Simulation summary

[transition-state theory on optB88-vdW//r²SCAN+rVV10 (no better than guessing on published processes)] bare Mo(110) versus amorphous Si3N4 with 4.3 NH2 and 4.3 NH per nm², initial uptake of MoOF4 after the inhibitor bis(dimethylamino)dimethylsilane (100 Pa; a full layer wherever it stays), precursor at 10 Pa (remark: r2SCAN+rVV10 missed its lab check on sticking probabilities; first steps on ideal surfaces, not a film's selectivity; one patch of a glass that a learned potential made; the slab has a lower form; this approach missed its lab check on selectivity; uptake on Mo(110) is rough): log10 of the uptake rate ratio of Mo(110) to Si3N4 at 250 °C = 0.0, log10 of the uptake rate ratio of Mo(110) to Si3N4 at 400 °C = 0.0, log10 of the uptake rate ratio of Mo(110) to Si3N4 at 550 °C = 0.0